Q: What does EAM (force field) give for γ′-Ni3Al (Pm-3m) (+1.6% uniaxial strain along [111])?
A: The energy relative to the unstrained cell is 2.741 meV/atom and the uniaxial stress, positive in tension is 4.957 GPa.

Task: estimate the MACE-MPA-0 (machine-learned potential) result for In4GaSb2As3 (Cm) (-1% biaxial strain in the (100) plane).
Answer: energy relative to the unstrained cell 1.672 meV/atom and mean in-plane stress, positive in tension -0.869 GPa